Computed values

When Zn2SiO4 (I-42d) is calculated with r2SCAN, the mass per unit volume is 4.67 g cm⁻³, the signed distance to the hull of all other phases (positive above) is 16 meV/atom and the cohesive energy Ec is 4.96 eV per atom. Experimentally, Zn2SiO4 (willemite, R-3) has a density of 4 g/cm³ (specific gravity).

We ran r2SCAN on hexagonal Co3 Ga1 Zr2 (P63/mmc, hexagonal) and found that its mass per unit volume is 8.09 g cm⁻³, its signed distance to the hull of all other phases (positive above) is 45 meV/atom, its cohesive energy Ec is 5.07 eV per atom and its electronic density of states at the Fermi level N(EF) is 0.48 per eV per atom.

We ran r2SCAN+rVV10 on Th4SiAs3 (P2/c) and found that its mass per unit volume is 9.04 g cm⁻³, its signed distance to the hull of all other phases (positive above) is -1 meV/atom, its cohesive energy Ec is 6.30 eV per atom and its electronic density of states at the Fermi level N(EF) is 0.54 per eV per atom.

When tetragonal Nb1 Si1 Zr1 (I4/mmm, tetragonal) is calculated with r2SCAN, the mass per unit volume is 6.48 g cm⁻³, the signed distance to the hull of all other phases (positive above) is 6 meV/atom, the cohesive energy Ec is 6.39 eV per atom and the electronic density of states at the Fermi level N(EF) is 0.45 per eV per atom.